When AgCsTe (P6₃/mmc, hexagonal) is calculated with r²SCAN+rVV10, the average volume per atom is 37 Å^3/atom.
When Fe₂Ti₄As₃ (Amm2, orthorhombic) is calculated with DFT-PBE, the energy gain of the most stable altermagnetic configuration over the lowest non-altermagnetic one is 1.0 meV per magnetic atom, the average altermagnetic spin splitting is 0.058 eV, the maximum altermagnetic spin splitting is 0.37 eV and the spin polarisation of the current along its most favourable direction is 8 %.
When Rb2PtAl2S5 (Imm2) is calculated with r²SCAN+rVV10, the magnetic moment per atom is 0.0 Bohr magnetons per atom.
We ran DFT-HSE06 on Na₂Te₇ (R3̄, rhombohedral) and found that its calculated minimum direct band gap is 0.68 eV and its calculated energy gap including spin-orbit interaction is 0.56 eV.
When CuLuAs₂ (P4/nmm, tetragonal) is calculated with r²SCAN+rVV10, the formation energy per atom is -0.9 eV/atom.
When Ba₂BO₆N (Pmmn, orthorhombic) (compare: mixture) is calculated with DFT (LDA), the volume V calculated within the local density approximation (LDA) is 12.45 Å^3/atom and the E_f (LDA) is -2.345 eV/atom.
We ran DFT-r2SCAN on NH₄I phase IV and found that its magnetic moment per atom is 0.0 Bohr magnetons per atom.
When spinel MgLu₂S₄ is calculated with DFT-HSE06, the calculated band gap is 2.9 eV.
We ran DFT-PBE on AlRhVHf (F4̄3m, cubic) and found that its ρ_calc is 9.29 g/cc, its E_hull (compound itself excluded from the hull) is 67 meV atom⁻¹ and its cohesive energy of the solid is 5.80 eV/atom.
We ran r²SCAN+rVV10 on Nb₂Hf₂O₉ (Ima2, orthorhombic) and found that its magnetic moment per atom is 0.0 Bohr magnetons per atom.
When Cd₃Zr₅ (P6₃/mcm, hexagonal) is calculated with DFT-PBE, the magnetic moment per atom is 0.0 Bohr magnetons per atom.
We ran r²SCANh on MnSiF6 (P312) and found that its magnetic moment per atom is 0.0 Bohr magnetons per atom.